DFT results

Within TASK, Si on Al's site near the interface of amorphous Al2O3 on amorphous SiO2 (4.9 Å into the amorphous Al2O3 from interface 2, at a site bonded to 5 O) (remark: one site in one model; one charge is only metastable; the glass itself may hold the carrier; includes a wider rearrangement of the stack; the same calculation in HSE06 missed its lab check) is found to have a thermodynamic transition level ε(+2/+1) relative to the valence band maximum of amorphous Al2O3 of -0.98 eV.